MFM capacitor at 0 V (ferroelectric: tetragonal P4mm BaTiO3 (001), both electrodes: Pt (001)), 17 cation planes, BaO-terminated, fcc Pt strained to the film, abrupt single-domain model, with Sr in place of all the outermost cations at the top interface; TASK on r²SCAN+rVV10 geometries (remark: not checked against measurements); polarisation-induced change in mean electron barrier Δφ_n (both interfaces, up state minus down state) -0.45 eV
SiO2(101) (α-cristobalite, 4.9 single silanols/nm²), reaction O-W(NtBu)2(NMe2)* + H2O2 → O-W(NtBu)2(OOH)* + HNMe2 (co-reactant's ligand exchange; following O-H* + W(NtBu)2(NMe2)2 → O-W(NtBu)2(NMe2)* + HNMe2; the grafted W is bonded to one O of the surface), computational cell spanning 1.63 nm^2; r²SCAN+rVV10; product bond length r(W–O) for the newly formed bond 1.96 Å; product bond length r(H–O) for the newly formed bond 0.96 Å
clean (110) InP, reaction AsH3(g) → AsH2* + H* (dissociative adsorption; AsH2 goes to the In atom and H to the P atom) at two top atoms that face each other across a trough (bare In and bare P), computational cell spanning 1.47 nm^2; rev-vdW-DF2//r²SCAN+rVV10 (remark: not checked against measurements); reactant E_ad (negative for exothermic adsorption) -0.53 eV; product energy relative to the isolated reactants -0.66 eV
amorphous Ga-Zn-O with Ga:Zn = 1:5, O atom (bonded to 4 Zn; 2.97 Å from the defect) (the lower in coupling of 2 such) at an O vacancy with one H 2.3 Å away (charge -1; as H on metal; the missing O was bonded to 1 Ga and 3 Zn; the metals nearest to the vacant site are Zn at 1.3 Å, Ga at 1.5 Å, Zn at 2.0 Å, Zn at 2.4 Å and Zn at 3.5 Å); LAK on r²SCAN geometries (remark: such values missed their lab check; a learned potential made the glass; metals trap two of the electrons, and in HSE06 such forms are almost never as stable as charge +1); ¹⁷O quadrupolar coupling constant C_Q -1.12 MHz